DFT results

HSE06 run on wurtzite GaN [P63mc], Mn on Ga's site next to Sc on Ga's site, charge +2, spin 1, about Cs symmetry finished: integrated spin density summed over all Ga sites = 0.09 electrons, integrated spin density summed over all Mn sites = 2.19 electrons, integrated spin density summed over all N sites = -0.30 electrons, integrated spin density summed over all Sc sites = 0.01 electrons